Calculated properties

RPBE//r2SCAN+rVV10 gives the reaction Ru(C6H6)(chd) → Ru(chd)* + C6H6* (Ru(C6H6)(chd) = (benzene)(1,3-cyclohexadiene)ruthenium) on bare ruthenium(0001) (lateral cell area: 1.01 nm²) (remark: r2SCAN+rVV10 missed its lab check on barriers; a higher saddle may lie on the way; crowded by its periodic images; the saddle covers only part of the step) a transition-state energy referenced to the reactants at infinite separation of 0.72 eV. PBE0-D3(BJ) on r2SCAN+rVV10 geometries predicts that the reaction Si-O + H2O → Si-OH + H-O of one molecule with one Si-O bond in densified amorphous SiO2 (at one 1.65 Å bond picked for a low transition state, with the attacked Si bonded to 4 O, and the leaving O to 2 Si at an angle of 123° to the bond) (remark: barely checked against measurements; the glass is a bond-switching model; probably about 0.2 eV too low, to judge by coupled cluster on molecules) has a TS energy (relative to the isolated molecule and bare glass) of 0.07 eV and an activation energy relative to the molecule's lowest-energy state next to the bond of 0.52 eV. r2SCAN+rVV10 gives the reaction O-H* + Mo(NtBu)2(NMe2)2 → O-Mo(NtBu)2(NMe2)* + HNMe2 (Mo(NtBu)2(NMe2)2 = bis(tert-butylimido)bis(dimethylamido)molybdenum) at a full inhibitor layer of aniline (bound by aniline + OH* → C6H6N* + H2O; 4.5 per nm²) on amorphous Al<sub>2</sub>O<sub>3</sub> with 7.2 OH per 100 Å² of surface (lateral cell area: 1.11 nm²) (remark: not checked against measurements; a surface atom is drawn up, over an unknown barrier; from a constrained structure, not a true saddle; one patch of a glass that a learned potential made; the slab has a lower form) a transition-state energy referenced to the reactants at infinite separation of 9.59 eV and an increase in TS energy caused by the inhibitor, relative to the uninhibited surface, each at its best site of 10.77 eV. rev-vdW-DF2//r2SCAN+rVV10 predicts that the reaction [C2H5S]* + Hf(NMe2)4 → NMe2* + [C2H5S]Hf(NMe2)3 (Hf(NMe2)4 = tetrakis(dimethylamido)hafnium) at a full inhibitor layer of diethyl sulfide (bound by Et2S → C2H5S* + C2H5*; 2.7 per nm²), less one molecule per cell, on bare tungsten(110) (lateral cell area: 1.48 nm²) (remark: not checked against measurements; from a constrained structure, not a true saddle; the products lie above the transition state) has a transition-state energy referenced to the reactants at infinite separation of 0.63 eV. optB88-vdW//r2SCAN+rVV10 gives the reaction N-H* + MoCl5 → N-MoCl4* + HCl at a full inhibitor layer of hexafluoroacetylacetone (enol) (bound by Hhfac + NH2* → C5HO2F6* + NH3; 1.7 per nm²), less one molecule per cell, on amorphous Si<sub>3</sub>N<sub>4</sub> with surface densities of 4.3 NH<sub>2</sub> and 4.3 NH per nm² (lateral cell area: 1.16 nm²) (remark: not checked against measurements; its edge-sharing tetrahedra may be unusually reactive; one patch of a glass that a learned potential made; the slab has a lower form) a transition-state energy referenced to the reactants at infinite separation of -0.23 eV, an energy barrier with respect to the adsorbed state of 1.10 eV, an increase in TS energy caused by the inhibitor, relative to the uninhibited surface, each at its best site of 0.79 eV, a reaction energy from the separated reactants to the adsorbed products of -0.70 eV and a reaction energy between isolated reactants and isolated products of -0.50 eV. r2SCAN+rVV10 predicts that the reaction [C4H9S]* + Hf(MeCp)2Me2 → Me* + [C4H9S]Hf(MeCp)2Me (Hf(MeCp)2Me2 = dimethylbis(methylcyclopentadienyl)hafnium) at a full inhibitor layer of butanethiol (bound by BuSH + OH* → C4H9S* + H2O; 3.3 per nm²) on amorphous HfO<sub>2</sub> with 6.7 OH per 100 Å² of surface (lateral cell area: 1.19 nm²) (remark: not checked against measurements; an unconfirmed saddle; one patch of a glass that a learned potential made) has a transition-state energy referenced to the reactants at infinite separation of 0.58 eV and an energy barrier with respect to the adsorbed state of 1.39 eV. optB88-vdW//r2SCAN+rVV10 gives the reaction MoOF4 → MoOF3* + F* at a full inhibitor layer of bis(dimethylamino)dimethylsilane (bound by SiMe2(NMe2)2 → SiC6H17N2* + ½ H2; 2.0 per nm²), less one molecule per cell, on bare molybdenum(110) (lateral cell area: 1.54 nm²) (remark: not checked against measurements) a transition-state energy referenced to the reactants at infinite separation of -3.98 eV, an energy barrier with respect to the adsorbed state of 0.08 eV and a reaction energy from the separated reactants to the adsorbed products of -4.35 eV. r2SCAN+rVV10 gives the reaction [C2H5O]* + Ru(tmm)(CO)3 → [C2H5O]Ru(tmm)(CO)2* + CO (Ru(tmm)(CO)3 = tricarbonyl(trimethylenemethane)ruthenium) at a full inhibitor layer of ethanol (bound by EtOH + OH* → C2H5O* + H2O; 4.1 per nm²), less one molecule per cell, on amorphous TiO<sub>2</sub> with 4.1 OH per 100 Å² of surface (lateral cell area: 1.46 nm²) (remark: not checked against measurements; an unconfirmed saddle; one patch of a glass that a learned potential made) a transition-state energy referenced to the reactants at infinite separation of 1.06 eV and an energy barrier with respect to the adsorbed state of 1.69 eV. rev-vdW-DF2//r2SCAN+rVV10 gives the reaction [C4H10O3P]* + HfCp(NMe2)3 → NMe2* + [C4H10O3P]Hf(C5H5)(NMe2)2* (HfCp(NMe2)3 = (cyclopentadienyl)tris(dimethylamido)hafnium) at a full inhibitor layer of butylphosphonic acid (bound by BuPO3H2 → PC4H10O3* + ½ H2; 5.4 per nm²) on bare copper(111) (lateral cell area: 1.48 nm²) (remark: not checked against measurements; a higher saddle may lie on the way; a surface atom is drawn up, over an unknown barrier; an inhibitor lifts off the surface, over an unknown barrier; from a constrained structure, not a true saddle; the true top may be higher) a transition-state energy referenced to the reactants at infinite separation of 0.30 eV and an energy barrier with respect to the adsorbed state of 0.79 eV. r2SCAN on r2SCAN+rVV10 geometries gives the reaction Si-Si + H2 → Si-H + H-Si of one molecule with one Si-Si bond in a-Si:H with C_H = 10 at.% (simulation cell: H<sub>12</sub>Si<sub>108</sub>) (lowest-lying among such bonds considered) (remark: barely checked against measurements; a learned potential made the glass; some cells of the glass have a lower form; probably about 0.2 eV too low, to judge by coupled cluster on molecules) a TS energy (relative to the isolated molecule and bare glass) of 0.94 eV. r2SCAN on r2SCAN+rVV10 geometries gives the reaction Si-F + NH3 → Si-NH2 + HF of one molecule with one Si-F bond in fluorosilicate glass (SiOF) with 7% F (modelled as Si36F8O68) (mean over 3 typical bonds) (remark: barely checked against measurements; the glass is a bond-switching model; probably about 0.2 eV too low, to judge by coupled cluster on molecules) a TS energy (relative to the isolated molecule and bare glass) of 1.06 eV and an activation energy relative to the molecule's lowest-energy state next to the bond of 1.31 eV. optB88-vdW//r2SCAN+rVV10 predicts that the reaction Mo(PhEt)2 → Mo(PhEt)* + PhEt* (Mo(PhEt)2 = bis(ethylbenzene)molybdenum) at a full inhibitor layer of ethanol (bound by EtOH → C2H5O* + ½ H2; 6.7 per nm²) on bare TiN(100) surface (lateral cell area: 1.78 nm²) (remark: not checked against measurements; a structure isn't fully relaxed; a surface atom is drawn up, over an unknown barrier; from a constrained structure, not a true saddle) has a transition-state energy referenced to the reactants at infinite separation of 7.42 eV and an increase in TS energy caused by the inhibitor, relative to the uninhibited surface, each at its best site of 7.58 eV.